r2SCAN meta-GGA predicts that an O atom (bonded to 2 In and 1 Ga; 3.39 Å from the defect) at interstitial H (charge -1; as H on metal; nearest metals Zn at 1.7 Å, Ga at 1.8 Å, Ga at 3.0 Å, Zn at 3.3 Å and Ga at 3.3 Å) in amorphous InGaZnO4 (cooled at 3 K/ps) (remark: not checked against measurements; a learned potential made the glass; usually not the lowest form at this charge; includes a lasting rearrangement of the glass; without the cell's charged background, about 0.2 eV higher per unit of positive charge; with the core hole its sign may differ) has a ΔE_B(O 1s, initial state) with respect to the pristine-film O average of -1.05 eV and a change in the atom's initial-state O 1s binding energy on introducing the defect of -0.41 eV.